When the recoil ejection of TiO4 from the surface of surface obtained by adding 8.4 O atoms per nm² to the bare (100) face of TiN (one trajectory at a recoil energy of 29.64 eV, collective outward-normal kick to TiO4 including bridging ligands, 1 Ti-N and 4 O-Ti surface bonds, Ti 0.25 Å below the highest atom, 0.71 nm² cell, 0 K) is calculated with r2SCAN molecular dynamics, the m(TiO4) within the atomic spheres at t = 114.72 fs is 1.26 μ_B.